Calculated properties

We ran r2SCAN+rVV10 on a free-standing (112) film of 8 cation layers cut from tetragonal (P42/nmc) HfO2 (indexed on a 3.6 × 3.6 × 5.2 Å cell, with 1 H2O taken up on each face per 36 Å² cell) (remark: not checked against measurements; it may have no barrier to the lower form; only metastable) and found that its (d_1,2 − d_bulk)/d_bulk for cation planes numbered from the surface (mean over both sides of the slab) is -7.9 %, its (d_2,3 − d_bulk)/d_bulk for cation planes numbered from the surface (mean over both sides of the slab) is 5.0 %, its (d_3,4 − d_bulk)/d_bulk for cation planes numbered from the surface (mean over both sides of the slab) is -0.1 % and its (d_4,5 − d_bulk)/d_bulk for cation planes numbered from the surface (mean over both sides of the slab) is -0.2 %.
When a (0001) slab in vacuum with 2 cation layers cleaved from bulk wurtzite AlN (space group P6_3mc) (2×2 surface unit cell (33 Å²) with 3 each of OH⁻ and H⁺ adsorbed on the positive and negative sides, respectively) is calculated with r2SCAN+rVV10 (remark: not checked against measurements; it may have no barrier to the lower form; only metastable), the interlayer relaxation between cation layers 1 and 2 relative to the bulk (numbered from the positive polar surface) is 0.4 %.
We ran r2SCAN+rVV10 on a free-standing (10-10) film of 12 cation layers cut from α (corundum, R-3c) Al2O3 (indexed on a 4.8 × 4.8 × 13.0 Å cell, with 2 × (3 O replaced by 2 N) on each face per 62 Å² cell) (remark: not checked against measurements) and found that its (d_1,2 − d_bulk)/d_bulk for cation planes numbered from the surface (mean over both sides of the slab) is -3.0 %, its (d_2,3 − d_bulk)/d_bulk for cation planes numbered from the surface (mean over both sides of the slab) is 4.1 %, its (d_3,4 − d_bulk)/d_bulk for cation planes numbered from the surface (mean over both sides of the slab) is 1.7 %, its (d_4,5 − d_bulk)/d_bulk for cation planes numbered from the surface (mean over both sides of the slab) is -1.0 %, its (d_5,6 − d_bulk)/d_bulk for cation planes numbered from the surface (mean over both sides of the slab) is 0.8 % and its (d_6,7 − d_bulk)/d_bulk for cation planes numbered from the surface (mean over both sides of the slab) is -0.7 %.